Calculated properties

We ran HSE06 on K6H2ClF3 (Cm, #8) and found that its atomic volume is 22.5 Å³/atom.
When Kr (Fm-3m) (at 4 GPa) is calculated with HSE06+BSE, the binding energy of the first direct exciton is 0.970 eV, the lowest dipole-allowed exciton energy is 8.052 eV, the onset energy of strong light absorption (abs. coeff. 10/μm) is 7.808 eV, the reflectance at 589 nm is 6.541 %, the refractive index at 589 nm is 1.687 and the refractive index at 193 nm is 2.008. Experimentally, Kr (solid, Fm-3m) at ambient pressure has an exciton binding energy of 1.5 eV (single crystal, n=1 Frenkel exciton) and a refractive index of 1.346 (at 546.1 nm, solid at the triple point).
When the molybdenum iron telluride Mo2FeTe4 (P-1, #2) is calculated with HSE06, the E_f is -0.12 eV per atom.
We ran MACE-MPA-0 (machine-learned potential) on NiPdIn2 intermetallic (Pmm2, #25) (under biaxial strain of -0.5% in the (001) plane) and found that its atomic volume is 16.7 Å³/atom.